When the cathodic half-reaction [Cu(C6H8N3O2)(H2O)4]⁺ + e⁻ → [Cu(C6H8N3O2)(H2O)] + 3 H2O in aqueous medium (ligand, in any protonation state: L-histidinate) is calculated with ωB97M-V/SMD//B3LYP-D4 with 12 explicit outer waters (remark: the method's mean absolute error on like measurements is 0.19 V), the standard reduction potential vs SHE is -0.10 V.
We ran ωB97M-V/SMD//B3LYP-D4 with no outer waters and a literature proton hydration energy on the cathodic half-reaction [Ni(NH3)2(H2O)4]³⁺ + e⁻ → [Ni(NH3)2(H2O)4]²⁺ in aqueous medium (remark: this method missed its lab check; the method's mean absolute error on like measurements is 0.49 V) and found that its standard reduction potential vs SHE is 2.97 V.
When the electrochemical reduction of [PtCl(OH)4(H2O)]⁻(aq) to [PtCl(OH)2(H2O)]⁻(aq) + 2 H2O by 2 e⁻ and 2 H⁺ is calculated with ωB97M-V/SMD//B3LYP-D4 with 12 explicit outer waters plus a DLPNO-CCSD(T) correction found without them (remark: the method's mean absolute error on like measurements is 0.08 V), the standard reduction potential vs SHE is 0.96 V.
When the electrode reaction [TiCl(OH)4(H2O)]⁻ + H⁺ + e⁻ ⇄ [TiCl(OH)3(H2O)2]⁻ (aqueous) is calculated with ωB97M-V/SMD//B3LYP-D4 with 12 explicit outer waters (remark: the method's mean absolute error on like measurements is 0.19 V), the standard reduction potential vs SHE is 0.03 V.
We ran ωB97M-V/SMD//B3LYP-D4 with 12 explicit outer waters on the aqueous half-reaction [WO2Cl2(OH)(H2O)]⁻ + e⁻ ⇌ [WOCl2(OH)3]²⁻ (remark: the method's mean absolute error on like measurements is 0.19 V) and found that its standard reduction potential vs SHE is -0.50 V.
When the aqueous half-reaction [TiOCl(H2O)4]⁺ + e⁻ ⇌ [TiCl(OH)2(H2O)3] is calculated with ωB97M-V/C-PCM//B3LYP-D4 with no outer waters and a literature proton hydration energy (remark: the same calculation in ωB97M-V/SMD missed its lab check), the standard reduction potential vs SHE is 0.23 V.
We ran r²SCAN-D4/SMD//B3LYP-D4 with 12 explicit outer waters on the one-electron reduction of aqueous [Cu(NH2OH)3(H2O)3]²⁺ to [Cu(NH2OH)3]⁺ and 3 H2O (ligand, in any protonation state: hydroxylamine) (remark: the method's mean absolute error on like measurements is 0.30 V; a species may have a lower form) and found that its standard reduction potential vs SHE is -0.14 V.
We ran ωB97M-V/SMD//B3LYP-D4 with 12 explicit outer waters on the aqueous half-reaction [VOF(OH)2] + H2O + e⁻ ⇌ [VOF(OH)2(H2O)]⁻ (remark: the method's mean absolute error on like measurements is 0.19 V; a species often fell apart among outer waters) and found that its standard reduction potential vs SHE is 0.79 V.
We ran ωB97M-V/SMD//B3LYP-D4 with 12 explicit outer waters on the [CuF3(H2O)3]/[CuF3(H2O)3]⁻ redox pair in water (remark: the method's mean absolute error on like measurements is 0.19 V) and found that its standard reduction potential vs SHE is 2.84 V.
We ran LC-ωPBE-D3(BJ)/SMD//B3LYP-D4 with no outer waters on the aqueous half-reaction [WO2F2(H2O)2] + H⁺ + e⁻ ⇌ [WOF2(OH)(H2O)2] (remark: the same calculation in ωB97M-V/SMD missed its lab check; the method's mean absolute error on like measurements is 0.44 V) and found that its standard reduction potential vs SHE is -0.35 V.
We ran PBE0-D3(BJ)/SMD//B3LYP-D4 with 12 explicit outer waters on the electrode reaction [VO2F2(OH)]²⁻ + H⁺ + e⁻ = [VOF2(OH)2]²⁻ (aq) (remark: the method's mean absolute error on like measurements is 0.19 V) and found that its standard reduction potential vs SHE is 0.90 V.
We ran ωB97M-V/SMD//B3LYP-D4 with 12 explicit outer waters on the half-reaction [TiF5(H2O)]⁻(aq) + e⁻ ⇌ [TiF5(H2O)]²⁻(aq) (remark: the method's mean absolute error on like measurements is 0.19 V) and found that its standard reduction potential vs SHE is -0.41 V.
When the cathodic half-reaction [Cu(NH3)4(H2O)]³⁺ + e⁻ → [Cu(NH3)4(H2O)]²⁺ in aqueous medium is calculated with ωB97M-V/SMD//B3LYP-D4 with 12 explicit outer waters (remark: the method's mean absolute error on like measurements is 0.19 V), the standard reduction potential vs SHE is 2.11 V.
When the [VOF2(H2O)3]/[VF2(OH)2(H2O)2]⁻ couple in aqueous solution is calculated with ωB97M-V/C-PCM//B3LYP-D4 with no outer waters and a literature proton hydration energy (remark: the same calculation in ωB97M-V/SMD missed its lab check), the standard reduction potential vs SHE is -0.08 V.
We ran r²SCAN-D4/SMD//B3LYP-D4 with no outer waters and a literature proton hydration energy on aqueous [MoO2Cl2(OH)(H2O)]⁻ + e⁻ = [MoOCl2(OH)3]²⁻ (remark: the same calculation in ωB97M-V/SMD missed its lab check; the method's mean absolute error on like measurements is 0.26 V) and found that its standard reduction potential vs SHE is -0.71 V.
We ran PBE0-D3(BJ)/SMD//B3LYP-D4 with no outer waters and a literature proton hydration energy on aqueous [WOCl(OH)3(H2O)]⁻ + e⁻ = [WCl(OH)5]²⁻ (remark: the same calculation in ωB97M-V/SMD missed its lab check; the method's mean absolute error on like measurements is 0.38 V) and found that its standard reduction potential vs SHE is -1.64 V.